With r²SCAN+rVV10, we obtain for P4/mmm CoPt(100) on P-43m Cu3VS4(110) (remark: this method failed a lab check: work of separation) an ideal work of separation of 1.79 J/m².

With HSE06+SOC, we obtain for an InAs1−xPx (x = 0.1875)/MgSe heterostructure, coherently strained to (110)-oriented CdS0.75Te0.25 (remark: this method failed a lab check: barrier for electrons) a conduction-band edge of the second layer above that of the first layer of 1.12 eV.

Calculations on ThNi2(0001) covered by hexagonal Co(0001), coincidence cell 2 with r²SCAN+rVV10 yield an ideal work of separation of 4.04 J/m², a minimum atom–atom distance between film and substrate of 2.43 Å and a Φ(film) − Φ(substrate) of 0.510 eV.

With r²SCAN+rVV10 with HSE06 band edges, we obtain for a KCl(110)/CaSb2O6(11-20) heterostructure a valence-band edge of the film above that of the substrate of 0.195 eV and a conduction-band edge of the film above that of the substrate of 1.99 eV.

With r²SCAN+rVV10 with HSE06 band edges, we obtain for a ferroelectric orthorhombic HfO2(110)/cubic C(110) heterostructure, coincidence cell 2 a valence-band edge of the film above that of the substrate of -2.28 eV and a conduction-band edge of the film above that of the substrate of -1.54 eV. Measurements on C on HfO2 find a Schottky barrier for electrons of 2.05 eV (graphene contact). Measurements on the interface of C with HfO2 find a valence band offset of 2.6 eV (C's edge is the higher, 120 C ALD film on H-terminated diamond).

Calculations on the Pd/InP(110) metal-semiconductor junction with r²SCAN with HSE06 band edges (remark: this method failed a lab check: a barrier's change between two contacts on one III–V crystal; this method failed a lab check: a barrier's change between two nitrides or other such compounds on Si or Ge) yield an electron Schottky barrier of 0.398 eV and a hole Schottky barrier of 0.938 eV. Experiment gives Pd on InP a Schottky barrier for electrons of 0.41 eV (300 K, n-type, highest reported value) and a Schottky barrier for holes of 0.81 eV (p-type, internal photoemission).

With r²SCAN with hybrid band edges, we obtain for amorphous Sc0.9Ca0.1O1.45 on 4H-SiC (remark: a learned potential made the glass) a hole tunneling barrier of 2.32 eV.

Calculations on LaRh(010) covered by Ti3InN(110) with r²SCAN+rVV10 yield an ideal work of separation of 2.85 J/m², a minimum atom–atom distance between film and substrate of 2.51 Å and a Φ(film) − Φ(substrate) of 0.564 eV.

With r²SCAN+rVV10, we obtain for V(110) covered by Pt3Te4(0001) an ideal work of separation of 2.34 J/m², a minimum atom–atom distance between film and substrate of 2.58 Å and a Φ(film) − Φ(substrate) of -0.252 eV.

With r²SCAN+rVV10, we obtain for Be2C(111) covered by Mg(0001) (remark: this method failed a lab check: work of separation) an ideal work of separation of 1.09 J/m².

With r²SCAN+rVV10, we obtain for F-43m ZnTe(110) on Pca21 ZrO2(110), fit 2 an ideal work of separation of 0.681 J/m², a minimum atom–atom distance between film and substrate of 1.93 Å and an interfacial dipole of 1.62 eV.

With r²SCAN, we obtain for Ag2GeO3 (silver metagermanate) (space group P212121, no. 19) a mean atomic volume of 14 A^3/atom.